## B1 PbS(001) surface, film 18.0 angstroms in thickness
r2SCAN results
specific surface energy: 0.22 J/m^2

## Al₂YLaO₆ (R32)
MACE-MPA-0 (machine-learned potential) results
enthalpy of formation: -3.44 eV per atom